Simulation summary

tetragonal potassium tetraiodopalladate (space group I4/mmm); r2SCAN+rVV10 shifted to the HSE06 gap; refractive index at 589 nm (across c): 2.33; refractive index at 589 nm (along c): 1.78